r²SCAN+rVV10 predicts that hexagonal Mo2ReSe2Te4 (space group P-6m2, hexagonal) (remark: without LO-TO splitting) has a highest phonon wavenumber at q = 0 (without LO–TO splitting) of 295 cm⁻¹.